First-principles data

orthorhombic PtPdNi6 in Pmm2 | PBEsol | DOS within ~0.4 eV of EF 1.614 states/eV per atom | spin polarization P close to the Fermi level -62.42 % | maximum spin magnetic moment on a single atom 0.711 μ_B
trigonal Hf3Zr3IrSb2 in P31m, Mn incorporated on the Zr sublattice (Mn_Zr), 1 out of 9 | PBEsol | DOS within ~0.4 eV of EF 0.773 states/eV per atom | spin polarization P close to the Fermi level 4.13 % | net spin magnetic moment per cell 3.277 μ_B | maximum spin magnetic moment on a single atom 3.696 μ_B